Formula, Space group, Functional, m_e* [m_e]
Ba6Ru3O12Cl2, No. 164, r2SCAN meta-GGA, 12.00